At the r2SCAN+rVV10 level, the (202̄3) facet of Rh₃Y (space group #194) shows a surface energy of 2.32 J/m2.